A pair made of S incorporated on the O sublattice and C incorporated on the O sublattice in monoclinic hafnium(IV) oxide (charge +1, spin 1/2, on the O site with 3 Hf at a mean 2.08 Å and the O site with 3 Hf at a mean 2.08 Å, about C1 symmetry, nucleus: Hf with 6 O at 2.04 to 2.29 Å and 1 S at 2.62 Å, 3.44 Å from the atom with the most spin) was studied in DD-PBE0 on HSE06 geometries (remark: the isotropic part lacks core polarization), where its ¹⁷⁷Hf isotropic hyperfine parameter a_iso equals 38.9 MHz and its ¹⁷⁷Hf anisotropic hyperfine parameter b (A∥ = a + 2b) equals 4.60 MHz.